Calculated properties

LaRh6In5 (Cmmm) by r2SCAN meta-GGA -> a-axis lattice constant 4.542 angstrom, b lattice parameter 13.67 angstrom, cell parameter along the c axis 6.755 angstrom, calculated density 10.54 g/cm3, mean distance to the closest neighbouring atom 2.769 angstrom, minimum interatomic distance 2.750 angstrom
Ba2WO5 (Pnma), Co at the W position, 1 out of 4 by r2SCAN meta-GGA -> a-axis lattice constant 7.365 angstrom, b lattice parameter 5.704 angstrom, cell parameter along the c axis 11.46 angstrom, doped-site bond distance d_avg, averaged over the 6 nearest neighbours 1.875 angstrom, change in average atomic volume -1.908 %
delta′-Ti2N, Rh at the Ti position, 1 out of 20 by r2SCAN meta-GGA -> a-axis lattice constant 4.131 angstrom, cell parameter along the c axis 8.787 angstrom, doped-site bond distance d_avg, averaged over the 3 nearest neighbours 2.124 angstrom, change in average atomic volume -0.619 %
Tl2ZnSnS4 (C2) by HSE06 hybrid DFT -> a-axis lattice constant 9.634 angstrom, b lattice parameter 8.869 angstrom, cell parameter along the c axis 7.044 angstrom, calculated density 5.415 g/cm3, mean distance to the closest neighbouring atom 2.569 angstrom, average distance from Zn to its 2 nearest neighbors 2.349 angstrom
Ba2ScRuO6 (Fm-3m), Rb substituting for Ba, 1 in 6 by DFT (PBEsol) (remark: not the ground state) -> a-axis lattice constant 8.068 angstrom, doped-site bond distance d_avg, averaged over the 12 nearest neighbours 2.885 angstrom, change in average atomic volume -0.475 %
In2GaTe3 (C2/m) by r2SCAN meta-GGA -> a-axis lattice constant 14.33 angstrom, b lattice parameter 4.358 angstrom, cell parameter along the c axis 12.23 angstrom, calculated density 6.569 g/cm3, mean distance to the closest neighbouring atom 3.030 angstrom, conventional-cell β 115.5 degrees
Cd3O2S (Cc) by HSE06 hybrid DFT -> a-axis lattice constant 6.502 angstrom, b lattice parameter 11.37 angstrom, cell parameter along the c axis 6.463 angstrom, calculated density 5.893 g/cm3, mean distance to the closest neighbouring atom 2.249 angstrom, conventional-cell β 108.8 degrees
TbRuGa3 (Pm-3m) by DFT (PBEsol) -> a-axis lattice constant 6.328 angstrom
AlB2-type TiB2, Ge at the Ti position, 1 out of 8 by r2SCAN meta-GGA -> a-axis lattice constant 3.013 angstrom, cell parameter along the c axis 3.313 angstrom, doped-site bond distance d_avg, averaged over the 12 nearest neighbours 2.444 angstrom, change in average atomic volume 2.034 %
Ti2FePt2CuAl2 (P-4m2), Ni substituting for Cu, 1 in 4 by r2SCAN meta-GGA -> a-axis lattice constant 4.289 angstrom, cell parameter along the c axis 6.127 angstrom, doped-site bond distance d_avg, averaged over the 8 nearest neighbours 2.628 angstrom, change in average atomic volume -0.355 %
Al8As5Sb3 (P1) by r2SCAN meta-GGA -> a-axis lattice constant 4.149 angstrom, b lattice parameter 9.264 angstrom, cell parameter along the c axis 10.98 angstrom
Ta2WN3 (P-6m2) by r2SCAN meta-GGA -> a-axis lattice constant 2.917 angstrom, cell parameter along the c axis 8.609 angstrom, calculated density 15.39 g/cm3, mean distance to the closest neighbouring atom 2.207 angstrom, minimum interatomic distance 2.193 angstrom
gittinsite (CaZrSi2O7), Al at the Si position, 1 out of 6 by r2SCAN meta-GGA -> a-axis lattice constant 6.831 angstrom, b lattice parameter 8.783 angstrom, cell parameter along the c axis 4.739 angstrom, doped-site bond distance d_avg, averaged over the 4 nearest neighbours 1.745 angstrom, change in average atomic volume 1.614 %
VTa4NbC6 (P3m1), Mn at the vanadium position, 1 out of 4 by r2SCAN meta-GGA -> a-axis lattice constant 3.139 angstrom, cell parameter along the c axis 15.22 angstrom, doped-site bond distance d_avg, averaged over the 6 nearest neighbours 2.143 angstrom, change in average atomic volume 0.214 %
Y3Zn4Al7 (P-1) by r2SCAN meta-GGA -> a-axis lattice constant 4.176 angstrom, b lattice parameter 8.170 angstrom, cell parameter along the c axis 8.300 angstrom
Hg7Se2Te5 (P1), Cl at the Te position (site 2 of 5), 1 out of 10 by r2SCAN meta-GGA -> a-axis lattice constant 4.596 angstrom, b lattice parameter 7.903 angstrom, cell parameter along the c axis 13.74 angstrom, change in average atomic volume 0.809 %